Calculated properties

bare (110)-oriented tantalum surface, surface Ta atom (bonded to H and 10 Ta, and to Si of the adsorbate; level with the adsorbate-free surface's top heavy atom; one of 3 alike) beside reacted SiH4 (split into SiH (on Ta) and 3 × H (on Ta)), coverage 0.81 per nm² / r2SCAN+rVV10 (remark: other products may be lower) / bond length Ta-H 2.01 Å / shortest bond length Ta-Ta 2.75 Å / longest bond length Ta-Ta 3.56 Å / bond length Ta-Si (to the adsorbate) 2.53 Å